{"formula": "Pt3Cd", "sg": "Cmmm", "xc": "r2SCAN", "absorption cross section per unit volume of a small sphere in water from 400 to 700 nm [μm²/μm³]": 18, "absorption cross section per unit volume of a small sphere in water from 700 to 1350 nm [μm²/μm³]": 3.4}
{"formula": "Zr5Ge4", "sg": "P41212", "xc": "r2SCAN", "⟨V_Bader⟩(Zr) [Å^3]": 15.8, "⟨V_Bader⟩(Ge) [Å^3]": 23.7}